Computed values

## Zn₃Ga₄N₆ (Pnnm)
r2SCAN meta-GGA results
atomic volume: 12.5 Å^3/atom